DFT results

Crystal & Symmetry & Case & Method & Remark & Result \\
\hline
rhombohedral CoNiAl$_6$ & No. 160 & (11$\bar{2}$0) surface, 6.9-Å-thick slab & r2SCAN+rVV10 & - & density of states within about 0.2 eV of the Fermi level 0.504 states/eV per atom; spin polarisation near the Fermi level -30.92 %; largest spin moment on one atom 1.938 μB \\
monoclinic La$_3$ScN$_2$O$_3$ & No. 8 & - & MACE-MPA-0+D3(BJ) (machine-learned potential) & - & formation energy -2.60 eV per atom \\
monoclinic La$_8$AuZn$_2$ & No. 12 & (010) surface, 7.8-Å-thick slab & DFT (PBEsol) & - & work function 3.09 eV \\
tetragonal Mg$_4$IrCu$_3$ & No. 123 & neutral Ir vacancy defect, 32-atom supercell, referenced to the pure elements & DFT (PBEsol) & - & formation energy 0.67 eV \\
tetragonal Cu$_8$Si & No. 139 & (100) surface, 3.8-Å-thick slab & hybrid DFT (HSE06) & doubtful: it includes the strain energy of another functional's geometry & surface energy 1.50 J/m² \\
orthorhombic WSSe & No. 58 & - & PET-OMAD-S+D3(BJ) (machine-learned potential) & - & volume 17.7 Å³ per atom \\
tetragonal NaMg$_2$AlSe$_4$ & No. 121 & - & DFT (r2SCAN) & - & computed band gap 3.23 eV \\
orthorhombic HgSe & No. 62 & freestanding sheet, 1-layer & rev-vdW-DF2 & - & electron affinity 4.11 eV \\